First-principles data

Task: estimate the HSE06 on r²SCAN geometries result for an O atom (bonded to 2 In, 1 Ga and 1 Zn; 2.62 Å from the defect) at interstitial H (charge -1; as a hydroxyl; nearest metals Zn at 2.4 Å, Ga at 2.4 Å, Zn at 2.5 Å, In at 2.7 Å and In at 2.8 Å) in amorphous InGaZnO4 (remark: such values missed their lab check; a learned potential made the glass; metals trap two of the electrons, and in HSE06 such forms are almost never as stable as charge +1).
Answer: ¹⁷O quadrupolar coupling constant C_Q 2.86 MHz